{"formula": "Ta2CAs", "sg": "#194", "xc": "r2SCAN meta-GGA", "incompressibility [GPa]": 232}